{"formula": "gaseous Ru(CO)4(NCMe)", "case": "name: (acetonitrile)tetracarbonylruthenium", "xc": "G0W0@ωB97X-D3(BJ)//ωB97X-D3(BJ)", "remark": "not checked against measurements", "ionization energy of occupied level 13, counted from the highest, degenerate levels grouped [eV]": 30.1, "ionization energy of occupied level 14, counted from the highest, degenerate levels grouped [eV]": 34.0}
{"formula": "gaseous CrI3", "case": "name: chromium triiodide", "xc": "G0W0@ωB97X-D3(BJ)//ωB97X-D3(BJ)", "remark": "not checked against measurements", "ionization energy of occupied level 13, counted from the highest, degenerate levels grouped [eV]": 21.0, "ionization energy of occupied level 14, counted from the highest, degenerate levels grouped [eV]": 21.3}
{"formula": "gaseous Sn(nBu)Cl2", "case": "name: butyldichlorotin", "xc": "G0W0@ωB97X-D3(BJ)//ωB97X-D3(BJ)", "remark": "not checked against measurements", "ionization energy of occupied level 13, counted from the highest, degenerate levels grouped [eV]": 14.2, "ionization energy of occupied level 14, counted from the highest, degenerate levels grouped [eV]": 15.5, "ionization energy of occupied level 15, counted from the highest, degenerate levels grouped [eV]": 16.0, "ionization energy of occupied level 16, counted from the highest, degenerate levels grouped [eV]": 16.2, "ionization energy of occupied level 17, counted from the highest, degenerate levels grouped [eV]": 16.3, "ionization energy of occupied level 18, counted from the highest, degenerate levels grouped [eV]": 19.2}
{"formula": "gaseous ZrCpMe", "case": "name: (cyclopentadienyl)(methyl)zirconium", "xc": "G0W0@ωB97X-D3(BJ)//ωB97X-D3(BJ)", "remark": "not checked against measurements", "ionization energy of occupied level 13, counted from the highest, degenerate levels grouped [eV]": 22.6, "ionization energy of occupied level 14, counted from the highest, degenerate levels grouped [eV]": 26.9, "ionization energy of occupied level 15, counted from the highest, degenerate levels grouped [eV]": 35.0, "ionization energy of occupied level 16, counted from the highest, degenerate levels grouped [eV]": 36.1}
{"formula": "gaseous GeH2(thf)", "case": "name: dihydrido(tetrahydrofuran)germanium", "xc": "G0W0@ωB97X-D3(BJ)//ωB97X-D3(BJ)", "remark": "not checked against measurements", "ionization energy of occupied level 13, counted from the highest, degenerate levels grouped [eV]": 20.4, "ionization energy of occupied level 14, counted from the highest, degenerate levels grouped [eV]": 20.8, "ionization energy of occupied level 15, counted from the highest, degenerate levels grouped [eV]": 24.6, "ionization energy of occupied level 16, counted from the highest, degenerate levels grouped [eV]": 25.6, "ionization energy of occupied level 17, counted from the highest, degenerate levels grouped [eV]": 33.0}
{"formula": "gaseous Cu(NH2)2", "case": "name: diamidocopper", "xc": "G0W0@ωB97X-D3(BJ)//ωB97X-D3(BJ)", "remark": "not checked against measurements", "ionization energy of occupied level 13, counted from the highest, degenerate levels grouped [eV]": 14.8, "ionization energy of occupied level 14, counted from the highest, degenerate levels grouped [eV]": 15.9, "ionization energy of occupied level 15, counted from the highest, degenerate levels grouped [eV]": 16.0, "ionization energy of occupied level 16, counted from the highest, degenerate levels grouped [eV]": 25.4, "ionization energy of occupied level 17, counted from the highest, degenerate levels grouped [eV]": 25.9}
{"formula": "gaseous OsO2F2", "case": "name: difluorodioxoosmium", "xc": "G0W0@ωB97X-D3(BJ)//ωB97X-D3(BJ)", "remark": "not checked against measurements", "ionization energy of occupied level 13, counted from the highest, degenerate levels grouped [eV]": 31.6, "ionization energy of occupied level 14, counted from the highest, degenerate levels grouped [eV]": 36.6}
{"formula": "gaseous Rh(SiH3)(CO)4", "case": "name: tetracarbonyl(silyl)rhodium", "xc": "G0W0@ωB97X-D3(BJ)//ωB97X-D3(BJ)", "remark": "not checked against measurements", "ionization energy of occupied level 13, counted from the highest, degenerate levels grouped [eV]": 35.3}
{"formula": "gaseous RuF2Cl2", "case": "name: dichlorodifluororuthenium", "xc": "G0W0@ωB97X-D3(BJ)//ωB97X-D3(BJ)", "remark": "not checked against measurements; a ground state's spin is unsure", "ionization energy of occupied level 13, counted from the highest, degenerate levels grouped [eV]": 14.6, "ionization energy of occupied level 14, counted from the highest, degenerate levels grouped [eV]": 14.7, "ionization energy of occupied level 15, counted from the highest, degenerate levels grouped [eV]": 14.8, "ionization energy of occupied level 16, counted from the highest, degenerate levels grouped [eV]": 15.0, "ionization energy of occupied level 17, counted from the highest, degenerate levels grouped [eV]": 15.1, "ionization energy of occupied level 18, counted from the highest, degenerate levels grouped [eV]": 15.5}
{"formula": "gaseous TaCl4Br", "case": "name: bromotetrachlorotantalum", "xc": "G0W0@ωB97X-D3(BJ)//ωB97X-D3(BJ)", "remark": "not checked against measurements", "ionization energy of occupied level 13, counted from the highest, degenerate levels grouped [eV]": 25.3, "ionization energy of occupied level 14, counted from the highest, degenerate levels grouped [eV]": 25.8}
{"formula": "gaseous Pt(CO)3(NMe3)", "case": "name: tricarbonyl(trimethylamine)platinum", "xc": "G0W0@ωB97X-D3(BJ)//ωB97X-D3(BJ)", "remark": "not checked against measurements", "ionization energy of occupied level 13, counted from the highest, degenerate levels grouped [eV]": 18.7, "ionization energy of occupied level 14, counted from the highest, degenerate levels grouped [eV]": 19.0, "ionization energy of occupied level 15, counted from the highest, degenerate levels grouped [eV]": 20.4, "ionization energy of occupied level 16, counted from the highest, degenerate levels grouped [eV]": 23.5, "ionization energy of occupied level 17, counted from the highest, degenerate levels grouped [eV]": 29.2, "ionization energy of occupied level 18, counted from the highest, degenerate levels grouped [eV]": 34.5}
{"formula": "gaseous CuCp(NMe3)", "case": "name: (cyclopentadienyl)(trimethylamine)copper", "xc": "G0W0@ωB97X-D3(BJ)//ωB97X-D3(BJ)", "remark": "not checked against measurements", "ionization energy of occupied level 13, counted from the highest, degenerate levels grouped [eV]": 16.8, "ionization energy of occupied level 14, counted from the highest, degenerate levels grouped [eV]": 16.9, "ionization energy of occupied level 15, counted from the highest, degenerate levels grouped [eV]": 17.2, "ionization energy of occupied level 16, counted from the highest, degenerate levels grouped [eV]": 20.7, "ionization energy of occupied level 17, counted from the highest, degenerate levels grouped [eV]": 21.3, "ionization energy of occupied level 18, counted from the highest, degenerate levels grouped [eV]": 23.8}
{"formula": "gaseous SeI3", "case": "name: selenium triiodide", "xc": "G0W0@ωB97X-D3(BJ)//ωB97X-D3(BJ)", "remark": "not checked against measurements", "ionization energy of occupied level 13, counted from the highest, degenerate levels grouped [eV]": 19.5, "ionization energy of occupied level 14, counted from the highest, degenerate levels grouped [eV]": 19.9, "ionization energy of occupied level 15, counted from the highest, degenerate levels grouped [eV]": 21.2, "ionization energy of occupied level 16, counted from the highest, degenerate levels grouped [eV]": 21.5, "ionization energy of occupied level 17, counted from the highest, degenerate levels grouped [eV]": 24.3}
{"formula": "gaseous Fe(C2H4)(CO)4", "case": "name: tetracarbonyl(ethylene)iron", "xc": "G0W0@ωB97X-D3(BJ)//ωB97X-D3(BJ)", "remark": "not checked against measurements", "ionization energy of occupied level 13, counted from the highest, degenerate levels grouped [eV]": 16.3, "ionization energy of occupied level 14, counted from the highest, degenerate levels grouped [eV]": 16.8, "ionization energy of occupied level 15, counted from the highest, degenerate levels grouped [eV]": 17.0, "ionization energy of occupied level 16, counted from the highest, degenerate levels grouped [eV]": 18.8, "ionization energy of occupied level 17, counted from the highest, degenerate levels grouped [eV]": 19.3, "ionization energy of occupied level 18, counted from the highest, degenerate levels grouped [eV]": 19.6}
{"formula": "gaseous SeOF3", "case": "name: trifluorooxoselenium", "xc": "G0W0@ωB97X-D3(BJ)//ωB97X-D3(BJ)", "remark": "not checked against measurements", "ionization energy of occupied level 13, counted from the highest, degenerate levels grouped [eV]": 23.6, "ionization energy of occupied level 14, counted from the highest, degenerate levels grouped [eV]": 24.3, "ionization energy of occupied level 15, counted from the highest, degenerate levels grouped [eV]": 32.7, "ionization energy of occupied level 16, counted from the highest, degenerate levels grouped [eV]": 37.1, "ionization energy of occupied level 17, counted from the highest, degenerate levels grouped [eV]": 37.9, "ionization energy of occupied level 18, counted from the highest, degenerate levels grouped [eV]": 39.4}